We ran PET-OMAD-S (machine-learned potential) on cubic calcium zirconium oxide (space group Pm-3m) (remark: without LO-TO splitting) and found that its highest phonon wavenumber at q = 0 (without LO–TO splitting) is 598 1/cm.